DFT results

Compound, Space group, Functional, Result
AgCs2SbI6, "Fm-3m, no. 225", GGA-PBEsol, crystallographic density Dx 5.051 g/cm³; mean NN distance 3.178 angstrom; lattice parameter along the a axis 11.82 angstrom; I-site bond length averaged over the 2 nearest neighbours 2.956 angstrom
Ti3Si3N8, "Pm, no. 6", GGA-PBE, crystallographic density Dx 3.271 g/cm³; mean NN distance 1.792 angstrom; lattice parameter along the a axis 7.966 angstrom; cell parameter along the b axis 3.056 angstrom; lattice constant c 8.082 angstrom; conventional-cell β 118.7 deg
NaInO, "P4/mmm, no. 123", LDA, crystallographic density Dx 5.420 g/cm³; mean NN distance 2.240 angstrom; lattice parameter along the a axis 3.269 angstrom; lattice constant c 4.409 angstrom; Na-site bond length averaged over the 4 nearest neighbours 2.312 angstrom
Hf3GeO8, "Cmmm, no. 65", GGA-PBEsol, crystallographic density Dx 8.701 g/cm³; mean NN distance 1.983 angstrom; lattice parameter along the a axis 6.679 angstrom; cell parameter along the b axis 6.700 angstrom; lattice constant c 6.279 angstrom; Hf-site bond length averaged over the 6 nearest neighbours 2.078 angstrom